Calculated properties

We ran DFT-HSE06 on substitutional B on a threefold-coordinated C site with three Si neighbors near the 4H-SiC/SiO₂ interface (polar faces) (0.9 Å into the 4H-SiC from interface 2, the C face, (000-1), of 4H-SiC against SiO2) (remark: one site in one model; this method missed its lab check) and found that its transition level above valence band of 4H-SiC (+1/0) is 0.04 eV and its transition level above valence band of 4H-SiC (0/-1) is 2.31 eV.